At the harmonic phonons (r2SCAN+U, with PBE+U's Born charges) level, Ba2VWO6 (space group Fm-3m, #225) (element: V) shows a lowest optical phonon frequency at Γ from r2SCAN+U (negative if imaginary) of 122 1/cm, a highest Γ-point phonon frequency without LO-TO splitting (r2SCAN+U) of 731 1/cm, a minimum phonon frequency over cell-doubling q-points calculated with r2SCAN+U (negative values indicate imaginary modes) of 83 1/cm, a r2SCAN+U most negative phonon frequency (0 if no imaginary modes) of 0 1/cm, an upper limit of the r²SCAN+U phonon spectrum of 733 1/cm and a r²SCAN+U mean phonon frequency ⟨ω⟩ of 320 1/cm.